At the PBEsol level, Ta ad-cluster of 6 atoms on Rh(111) (energetically best mounded or standing shape) shows a minimum intra-cluster Ta-Ta bond length of 2.59 Å, a closest contact with a surface Rh atom of 2.38 Å, an overall charge state of the cluster from Bader charge analysis of 3.41 e, a sum of the Hirshfeld spin moments of the cluster atoms of 0.0 Bohr magnetons and an E_adh (vs. isolated cluster at its as-adsorbed geometry, positive if bound) of 25.08 eV.